Computed values

Calculations on HfTi4N5 in Immm (+1% uniaxial strain along [010], other dimensions held) with LAK yield a DOS near EF (about ±0.2 eV) of 0.401 states/eV per atom.
Calculations on trigonal Hf3S2Se2Te2 in P3m1, No. 156 (+5.4% shear strain between [1-100] and [0001]) with MS2 yield a DOS near EF (about ±0.2 eV) of 0.208 states/eV per atom.
With r2SCAN meta-GGA, we obtain for cubic EuCoZn3 in Pm-3m, No. 221 (at 15 GPa) a DOS near EF (about ±0.2 eV) of 0.578 states/eV per atom, a spin polarisation near the Fermi level of 50.89 % and a maximum site-projected spin moment of 6.488 μB.
With DFT (PBEsol), we obtain for tetragonal Ti2Fe2In in P4/mbm, No. 127 a DOS near EF (about ±0.2 eV) of 0.890 states/eV per atom, a spin polarisation near the Fermi level of -17.41 %, a maximum site-projected spin moment of 1.522 μB, a spin-orbit-induced magnetic anisotropy energy (positive for an easy axis) of 0.084 meV per atom, a magneto-crystalline anisotropy energy (MAE) per volume (positive values favour an easy axis) of 0.924 MJ/m³ and an orbital magnetic moment μL of the most magnetic species of 0.052 μB.
Calculations on rhombohedral YPd2Zn in R-3m, No. 166 with HSE06 hybrid DFT yield a DOS near EF (about ±0.2 eV) of 0.388 states/eV per atom and a Fermi velocity averaged over the Fermi surface of 7.447 10⁵ m/s.
With r2SCAN meta-GGA, we obtain for tetragonal Ca2Rh in I4/mcm, No. 140 a DOS near EF (about ±0.2 eV) of 0.551 states/eV per atom and a total-energy difference E − E_Fm-3m of -102.0 meV per atom.
With HSE06 hybrid DFT, we obtain for orthorhombic ZrNiSi2 in Cmcm, No. 63 a DOS near EF (about ±0.2 eV) of 0.165 states/eV per atom.
With v2-sregTM, we obtain for CaNi4In2Sn in R-3m a DOS near EF (about ±0.2 eV) of 0.518 states/eV per atom.
Calculations on tetragonal ZrCrAl6 in P4/mmm, No. 123 with r2SCAN meta-GGA yield a DOS near EF (about ±0.2 eV) of 0.313 states/eV per atom, a spin polarisation near the Fermi level of -33.23 % and a maximum site-projected spin moment of 3.007 μB.
Calculations on trigonal Rh5PtNi4 in P3m1, No. 156 (-3.6% uniaxial strain along [0001]) with r2SCAN meta-GGA yield a DOS near EF (about ±0.2 eV) of 1.316 states/eV per atom, a spin polarisation near the Fermi level of -6.79 % and a maximum site-projected spin moment of 0.950 μB.
Calculations on trigonal Ti2Ni4ZnAl in P-3m1, No. 164 (on the lattice of Hf2Ni4ZnAl) with DFT-LDA yield a DOS near EF (about ±0.2 eV) of 0.824 states/eV per atom.
With HSE06+D3(BJ), we obtain for trigonal Re3S2Se2Te2 in P3m1, No. 156 a DOS near EF (about ±0.2 eV) of 0.382 states/eV per atom.
With r2SCAN meta-GGA, we obtain for Ni7AlGe2 in I4/mmm (+0.75% biaxial strain in the (001) plane) a DOS near EF (about ±0.2 eV) of 0.410 states/eV per atom, a strain energy of 0.653 meV per atom and an avg. in-plane stress (+ = tension) of 1.188 GPa.
With DFT (PBEsol), we obtain for tetragonal Ni7SiAs2 in I4/mmm, No. 139 a DOS near EF (about ±0.2 eV) of 0.410 states/eV per atom.
With rSCAN, we obtain for hexagonal HfTaAl in P63/mmc, No. 194 a DOS near EF (about ±0.2 eV) of 0.362 states/eV per atom.
Calculations on tetragonal Li8Cu in I4/mmm, No. 139 (-2% biaxial strain in the (100) plane) with BEEF-vdW yield a DOS near EF (about ±0.2 eV) of 0.442 states/eV per atom.
Calculations on ZrNbVN3 in Imm2 (-2.4% biaxial strain in the (001) plane) with DFT (PBEsol) yield a DOS near EF (about ±0.2 eV) of 0.492 states/eV per atom, a maximum site-projected spin moment of 0.028 μB, a strain energy of 18.45 meV per atom and an avg. in-plane stress (+ = tension) of -12.76 GPa.
With DFT-LDA, we obtain for cubic Co3Ge in Fm-3m, No. 225 a DOS near EF (about ±0.2 eV) of 1.711 states/eV per atom, a Fermi velocity averaged over the Fermi surface of 1.730 10⁵ m/s, a spin polarisation near the Fermi level of -73.02 % and a maximum site-projected spin moment of 1.381 μB.
Calculations on trigonal indium(III) telluride in P3m1, No. 156 with r²SCAN+rVV10 yield a DOS near EF (about ±0.2 eV) of 0.307 states/eV per atom and a total-energy difference E − E_F-43m of 207.9 meV per atom.
With SCAN+rVV10, we obtain for L12 MnPt3 in Pm-3m, No. 221 a DOS near EF (about ±0.2 eV) of 0.639 states/eV per atom, a Fermi velocity averaged over the Fermi surface of 4.869 10⁵ m/s, a spin polarisation near the Fermi level of 30.63 % and a maximum site-projected spin moment of 4.017 μB. Measurements on it find an ordered moment of 3.6 μB (for Mn).
With r²SCAN+D3(BJ), we obtain for orthorhombic LaLuSi2 in Amm2, No. 38 a DOS near EF (about ±0.2 eV) of 0.620 states/eV per atom and a Fermi velocity averaged over the Fermi surface of 3.479 10⁵ m/s.
Calculations on rhombohedral ordered Sn0.6Ge0.1Si0.3 in R3m, No. 160 (+3% biaxial strain in the (0001) plane) with TPSS (remark: doubtful: the k-mesh, or the interpolation on it, may be too coarse) yield a DOS near EF (about ±0.2 eV) of 0.087 states/eV per atom.
With DFT (PBEsol), we obtain for orthorhombic V4W4Sn in Imm2, No. 44 (at 8 GPa) a DOS near EF (about ±0.2 eV) of 0.925 states/eV per atom.
With r2SCAN meta-GGA, we obtain for trigonal HfNb3C2P2 in P3m1, No. 156 a DOS near EF (about ±0.2 eV) of 0.244 states/eV per atom.